| compound | system | theory | remark | formation energy relative to 0.625 perovskite BaTiO3 + 0.375 perovskite YAlO3 [meV per formula unit] |
|---|---|---|---|---|
| perovskite-type BaTiO3 in which yttrium replaces 3 of the barium atoms and aluminum replaces 3 of the titanium atoms in 8 formula units | one special quasirandom structure, stress-free | HSE06 on r2SCAN+rVV10 geometries | not checked against measurements | 420.3 |